Simulation summary

Crystal	Symmetry	Case	Functional	Remark	Result
zinc-blende indium phosphide	-	(001) in-plane biaxial strain of -1%	PET-OMat-S+D3(BJ) (machine-learned potential)	-	lowest optical phonon at the zone centre (negative if imaginary) 298.8 cm⁻¹
GaAlPSb	R3m	-	SevenNet-l3i5 (machine-learned potential)	-	lowest optical phonon at the zone centre (negative if imaginary) 71.80 cm⁻¹
LaLuSe3	C2/m	-	MACE-MPA-0 (machine-learned potential)	doubtful: it relaxed to a cell whose proportions differ from the given one's by over 8%	lowest optical phonon at the zone centre (negative if imaginary) 41.08 cm⁻¹
CdHgCl₄	P4̄m2	-	PBE+D3(BJ)	-	lowest optical phonon at the zone centre (negative if imaginary) 10.20 cm⁻¹; mean electronic relative permittivity 4.170; long-wavelength refractive index (mean over directions) 2.042